Calculated properties

crystal, space group, system, functional, result
Bi₄AsTe₄Cl, No. 12, "free-standing 2D crystal, 1 layer", LDA, electron affinity 4.8 eV
ordered GaP₀.₂₅As₀.₅Sb₀.₂₅, No. 111, -, r2SCAN, elastic Debye temperature 342.2 K